Relaxed structures from a DFT study of S substituting for Ni at the coincidence interface of Si-terminated NiSi2(111) with Ta-terminated WC-type TaN(0001)

They can include metastable forms and reference structures, such as a clean host or a free molecule. Learned potentials proposed many of the starting structures, and made any amorphous part.

A slab (N36Ni34SSi70Ta48), relaxed in r2SCAN with the first 45 atoms held:
189
Lattice="9.52 3.2978 0 -7.616 6.5957 0 0 0 37.73" pbc="T T F"
N -1.901 5.497 13.609
N 4.792 1.668 13.718
N -0.963 2.733 13.705
N 0.956 4.913 13.718
N -4.764 6.067 13.705
N 5.685 6.612 13.718
N 0.023 7.691 13.705
N 0.003 0 13.788
N 1.926 2.192 13.76
N 6.664 3.868 13.76
N 3.811 4.398 13.818
N 2.843 7.133 13.76
Ta -2.244 3.912 15.079
Ta -0.357 5.992 15.079
Ta -3.102 6.586 15.079
Ta 6.405 2.235 15.177
Ta 0.641 3.232 15.177
Ta 4.386 7.726 15.177
Ta -1.255 1.158 15.26
Ta 3.573 2.709 15.299
Ta 5.392 5.036 15.299
Ta 2.468 5.448 15.299
Ta -5.982 7.107 15.26
Ta 1.534 8.226 15.26
Si 0.003 0 17.331
Si 5.538 3.339 17.341
Si 2.03 3.431 17.341
Si 3.864 6.423 17.341
Si -1.952 3.1 17.37
Si -3.952 6.74 17.37
Si 0.2 6.652 17.37
Ni -1.901 5.497 17.716
Ni 0.037 2.179 18.001
Ni -5.744 5.477 18.001
Ni 0.003 8.835 18.001
Ni 3.757 2.242 18.319
Ni 5.705 5.429 18.319
Ni 1.97 5.522 18.319
Si -3.797 4.417 18.76
Si -0.018 4.395 18.76
Si -1.888 7.679 18.76
Si 1.878 1.1 18.882
Si 7.633 4.373 18.882
Si 1.921 7.72 18.882
Si 3.811 4.398 19.055
Ta 1.588 0.552 6.509
Ta -1.267 1.099 6.509
Ta 6.35 2.201 6.506
Ta 3.493 2.751 6.511
Ta 0.638 3.298 6.506
Ta -2.219 3.847 6.5
Ta -5.076 4.398 6.506
Ta 5.396 4.947 6.511
Ta 2.543 5.497 6.511
Ta -0.313 6.048 6.5
Ta -3.172 6.598 6.5
Ta 1.59 8.246 6.509
N 0.003 0.001 7.983
N 4.762 1.654 7.977
N 1.908 2.2 7.982
N -0.948 2.747 7.976
N 6.666 3.85 7.982
N 3.811 4.398 7.986
N 0.958 4.946 7.977
N -1.901 5.498 7.968
N -4.76 6.048 7.976
N 5.712 6.595 7.977
N 2.858 7.145 7.982
N 0.004 7.698 7.976
Ta 1.588 0.551 9.402
Ta -1.267 1.099 9.402
Ta 6.35 2.202 9.396
Ta 3.494 2.751 9.406
Ta 0.639 3.297 9.396
Ta -2.22 3.846 9.383
Ta -5.077 4.397 9.396
Ta 5.395 4.947 9.406
Ta 2.543 5.496 9.406
Ta -0.312 6.047 9.383
Ta -3.172 6.599 9.383
Ta 1.59 8.246 9.402
N 4.764 1.659 10.845
N -0.948 2.742 10.842
N 0.962 4.942 10.845
N -1.901 5.497 10.819
N -4.764 6.049 10.843
N 5.706 6.593 10.845
N 0.008 7.701 10.842
N 0.003 0.001 10.862
N 1.912 2.198 10.858
N 6.666 3.854 10.858
N 3.811 4.398 10.869
N 2.855 7.143 10.858
Ta 1.588 0.554 12.315
Ta 6.357 2.21 12.296
Ta 3.499 2.755 12.328
Ta 0.643 3.287 12.296
Ta -2.226 3.841 12.256
Ta 8.251 4.394 12.315
Ta 5.39 4.949 12.328
Ta 2.543 5.489 12.328
Ta -0.304 6.044 12.256
Ta -3.173 6.607 12.256
Ta 4.433 7.697 12.296
Ta 1.593 8.245 12.315
Si -1.899 5.499 20.214
Si 0.003 2.199 20.357
Si -5.71 5.499 20.357
Si 0.008 8.795 20.354
Si 3.803 2.22 20.545
Si 1.934 5.493 20.546
Si 5.704 5.478 20.546
Ni -3.796 4.44 21.148
Ni -1.866 7.671 21.146
Ni 1.873 1.078 21.218
Ni -0.035 4.386 21.15
Ni 7.657 4.377 21.218
Ni 1.905 7.732 21.218
Ni 3.815 4.395 21.387
Si -1.914 3.299 21.965
Si 1.874 3.288 21.993
Si 5.745 3.275 22.002
Si -7.612 6.592 22.039
Si -3.792 6.61 21.965
Si 0.007 6.584 21.973
Si 3.819 6.63 21.994
Si 1.892 1.088 23.548
Si -3.798 4.423 23.503
Si -0.017 4.394 23.506
Si 7.645 4.391 23.548
Si -1.88 7.686 23.503
Si 1.899 7.711 23.549
Si 3.814 4.395 23.642
Ni -1.914 3.296 24.302
Ni 1.876 3.289 24.319
Ni 5.748 3.283 24.336
Ni -3.795 6.62 24.301
Ni 0.005 6.587 24.319
Ni 3.813 6.627 24.319
Ni 1.91 9.886 24.381
Si -0.014 2.197 25.12
Si 3.81 2.211 25.1
Si -5.689 5.51 25.12
Si -1.91 5.494 25.096
Si 1.905 5.498 25.099
Si 5.712 5.504 25.1
Si 0.011 8.779 25.145
Si -1.897 3.293 26.64
Si -3.8 6.614 26.638
Si 1.893 3.296 26.655
Si 5.729 3.302 26.672
Si -0.011 6.594 26.66
Si 3.799 6.605 26.651
Si 1.913 9.884 26.695
Ni 0.007 2.188 27.44
Ni 3.811 2.227 27.42
Ni -5.681 5.497 27.445
Ni -1.919 5.486 27.423
Ni 1.886 5.493 27.418
Ni 5.709 5.516 27.425
Ni 0.004 8.786 27.484
Si 1.917 1.109 28.225
Si -0.005 4.39 28.219
Si 3.799 4.41 28.217
Si 7.612 4.401 28.234
Si -1.913 7.69 28.23
Si 1.919 7.692 28.234
Si -3.804 4.396 28.33
Si -1.956 5.463 29.747
Si 5.709 5.55 29.748
Si 0.028 2.153 29.818
Si 3.831 2.246 29.808
Si -5.653 5.471 29.761
Si 1.85 5.493 29.808
Si 0.001 8.788 29.857
Ni 1.967 1.066 30.517
Ni -0.066 4.362 30.511
Ni 7.574 4.427 30.525
Ni 3.806 4.469 30.511
Ni -1.917 7.641 30.52
Ni 1.957 7.711 30.524
Si -2.092 3.387 31.155
Si -3.794 6.391 31.16
Si 3.989 6.712 31.154
Si -0.009 0.035 31.267
Si 1.903 3.302 31.255
Si 5.682 3.27 31.262
Si 0.035 6.586 31.266
S -3.801 4.391 32.415
